ScZrO2 [R-3m]
functional: r²SCAN
ρ: 4.79 g/cc
decomposition energy ΔE_d (compound minus competing phases): 195 meV atom⁻¹
cohesive energy (E_coh): 6.81 eV per atom
DOS at E_F: 0.47 per eV per atom

Mn2RuGa [F-43m]
functional: r²SCAN
maximum local magnetic moment: 3.70 μ_B
magnetic polarization J: 0.00 T
Fermi-level spin polarization magnitude: 0.00 %
observed: Mn2RuGa (C1b, F-43m): saturation magnetisation = 0.093 T (film on MgO)

CrHf3N5 [Cm]
functional: r²SCAN
atomic volume: 12.1 Å³ per atom

trigonal MgS₂O₆F₂ (magnesium fluorosulfate) [P3̄, trigonal]
functional: r²SCAN+rVV10
formation energy per atom: -2.01 eV per atom

monoclinic ClFe₂O₁₀P₃ [Pc, monoclinic]
functional: r²SCAN
average discharge voltage to a 1.5 V cutoff vs. Li metal: 2.73 V
gravimetric Li capacity (1.5 V lower cut-off): 569 mAh/g
volume change on Li uptake down to 1.5 V: 5 %
maximum relative contribution of iron reduction to the capacity: 71 %

Ge3WN6 [P21]
functional: r²SCAN
atomic volume: 14.2 Å³ per atom

hexagonal GeNiTi [P6₃mc, hexagonal]
functional: r²SCAN
formation energy per atom: -0.70 eV per atom

BiSbSe4 [P1]
functional: r²SCAN+rVV10
magnetic moment per atom: 0.00 μB/atom

tetragonal C₄Mn₄Th [I4/m, tetragonal]
functional: r²SCAN
atomic volume: 11.5 Å³ per atom

Cu2RuO4 [P-1]
functional: r²SCAN
atomic volume: 11.2 Å³ per atom

tetragonal OSn₂Ti₆ [I4/mmm, tetragonal], (112) slab
functional: r²SCAN
surface formation energy: 1.62 J/m²

Ir2CoSb [I4/mmm]
functional: r²SCAN
atomic volume: 14.8 Å³ per atom